Simulation summary

[r2SCAN meta-GGA] monoclinic Mg8Pd2Pt (C2/m): unscreened free-carrier plasma energy ħω_p = 6.10 eV, minimum unscreened plasma energy over polarizations = 5.41 eV, energy of the lowest-lying plasmon = 12.08 eV, plasmonic quality factor −ε_1/ε_2 at 633 nm = 1.3, solar absorptivity of the opaque material = 22 %, luminous transmittance T_lum for a 10 nm thin film = 33 %